HSE06 gives a pair made of an O atom occupying a C lattice site and a Mg atom occupying a Si lattice site in 4H-SiC (4H host, C-sublattice h site and Si-sublattice k site, +1 charge state, spin-1/2, near-C1 symmetry) a net spin on all the C atoms of 0.91 electrons, a net spin on all the Mg atoms of 0.05 electrons, a net spin on all the O atoms of 0.00 electrons and a net spin on all the Si atoms of 0.03 electrons.